| crystal | symmetry | system | functional | remark | defect formation enthalpy ΔH_f [eV] |
|---|---|---|---|---|---|
| Be1 Cl3 Rb1 | C2/m | neutral Cl vacancy (VCl) (4-fold site), 30-atom cell, from the pure elements | PET-OMat-S (machine-learned potential) | - | 4.51 |
| Nb1 S10 W4 | Cm | neutral S vacancy (VS) (site 6 of 10), 30-atom cell, from the pure elements | rVV10 | - | 3.12 |
| Ga7 Te10 | R32 | neutral Te vacancy (VTe) (site 1 of 5), 34-atom cell, Ga-rich | GGA-PBEsol | - | 1.81 |
| Hf1 Ir1 Mn1 Rh1 | F-43m | neutral Rh on the Mn site (RhMn), 32-atom cell, from the pure elements | GGA-PBEsol | - | 0.65 |
| Hf1 Se2 Te2 Zr1 | P3m1 | neutral Zr vacancy (VZr) (site 1 of 2), 48-atom cell, from the pure elements | SevenNet-0 (machine-learned potential) | doubtful: it includes the strain energy of another functional's geometry | 3.65 |
| Al1 Mo2 W1 | Fm-3m | neutral Al on the Mo site (AlMo), 32-atom cell, from the pure elements | DFT-LDA | doubtful: it includes the strain energy of another functional's geometry | -0.16 |
| O5 Y2 Zr1 | C2/c | neutral O vacancy (VO) (site 3 of 3), 32-atom cell, from the pure elements | r²SCAN | - | 7.12 |
| C4 Hf2 Ta1 V1 | R-3m | neutral vanadium vacancy (Vac_V), 32-atom cell, from the pure elements | AM05 | doubtful: it includes the strain energy of another functional's geometry | 6.86 |
| strontium digermanide (SrGe2) | R-3m | neutral Ge vacancy (VGe) (site 1 of 2), 24-atom cell, Ge-rich | WC | doubtful: it includes the strain energy of another functional's geometry | 2.05 |
| ordered W0.125Mo0.875 | R-3m | neutral Mo vacancy (VMo) (site 2 of 3), 32-atom cell, Mo-rich | GGA-PBEsol | - | 2.99 |
| Hf1 O8 Ti2 V1 | Cm | neutral Ti vacancy (Vac_Ti) (6-fold site), 36-atom cell, from the pure elements | r²SCAN | - | 10.47 |
| C4 Hg1 Mn1 N4 S4 | P1 | neutral C on the N site (CN), 28-atom cell, from the pure elements | HSE | doubtful: it includes the strain energy of another functional's geometry | 3.93 |
| Zr3Co2PdAl3 | P31m | neutral Al vacancy, 27-atom cell, from the pure elements | DFT-LDA | doubtful: it includes the strain energy of another functional's geometry | 2.81 |
| Al1 Pt1 Sr2 | R3m | neutral Sr self-interstitial (Sr_i), 28-atom cell, from the pure elements | GGA-PBEsol | - | 1.57 |
| Ba2 Ga1 Mg2 | C2/c | neutral Ga on the Mg site (GaMg), 40-atom cell, from the pure elements | SevenNet-l3i5 (machine-learned potential) | doubtful: it relaxed to a cell whose proportions differ from the given one's by over 8% | -0.57 |
| Ba2 Cu4 Sb3 Sn1 | P-4m2 | neutral Sb vacancy (VSb) (5-fold site), 30-atom cell, from the pure elements | BEEF-vdW | doubtful: it includes the strain energy of another functional's geometry | 2.38 |
| Pt4 S1 Se4 Te3 | Cm | neutral S on the Pt site (SPt) (next to 5 Se and 1 Te), 24-atom cell, from the pure elements | r²SCAN | doubtful: it includes the strain energy of another functional's geometry | 2.33 |
| ordered Sc0.5In0.5N | Pmmm | neutral In vacancy (VIn) (site 1 of 2), 24-atom cell, from the pure elements | r²SCAN+rVV10 | - | 5.29 |
| Bi3 Sb1 Sc2 Te9 | P1 | neutral Sb on the Bi site (SbBi) (site 3 of 3), 30-atom cell, from the pure elements | rVV10 | - | 0.22 |
| AgGa7 | Fm-3m | neutral H interstitial, 32-atom cell, Ag-rich | optPBE-vdW | doubtful: it includes the strain energy of another functional's geometry | 0.95 |
| C1 Hf4 N4 Nb1 | R3m | neutral Hf vacancy (VHf) (site 2 of 4), 30-atom cell, from the pure elements | HSE | doubtful: it includes the strain energy of another functional's geometry | 3.43 |
| Ca2 Cu9 Y1 | C2/m | neutral Ca vacancy (VCa), 36-atom cell, from the pure elements | HSE | doubtful: it includes the strain energy of another functional's geometry | 0.33 |
| Co4 Ga1 Y4 | C2/m | neutral Y vacancy (VY) (14-fold site), 27-atom cell, from the pure elements | SevenNet-l3i5 (machine-learned potential) | - | 2.43 |
| Ba1 F5 La1 | C2/c | neutral F vacancy (VF) (3-fold site), 28-atom cell, from the pure elements | HSE | - | 6.57 |
| Au7 Ni1 | Fm-3m | neutral Au vacancy (VAu) (next to 12 Au), 32-atom cell, Ni-rich | HSE | doubtful: it includes the strain energy of another functional's geometry | 0.60 |
| Fe1 Ni5 P1 | P4/mmm | neutral Ni vacancy (VNi) (11-fold site), 28-atom cell, from the pure elements | GAM | doubtful: it includes the strain energy of another functional's geometry | 1.83 |
| Mo3 N7 Ta1 W3 | Cm | neutral W vacancy (VW) (site 2 of 3), 42-atom cell, from the pure elements | TM | doubtful: it includes the strain energy of another functional's geometry | -1.48 |
| Al1 N6 Sc5 | Pmmm | neutral Sc vacancy (VSc) (site 1 of 3), 48-atom cell, from the pure elements | SevenNet-l3i5 (machine-learned potential) | - | 7.67 |
| SnTe2 | P-3m1 | neutral Sn-on-Te antisite, 27-atom cell, Te-rich | r²SCAN+D3(BJ) | - | 0.84 |
| InGa4BP6 | P1 | neutral Ga vacancy (site 2 of 4), 24-atom cell, from the pure elements | r²SCAN | doubtful | 4.07 |
| Nb1 Sn1 Ti2 | Ama2 | neutral Ti vacancy (VTi) (site 1 of 2), 32-atom cell, from the pure elements | r²SCAN | - | 1.80 |
| In3 Mg12 Pt1 | P4/mmm | neutral Pt self-interstitial (Pt_i), 32-atom cell, from the pure elements | r²SCAN-L | doubtful: it includes the strain energy of another functional's geometry | -0.74 |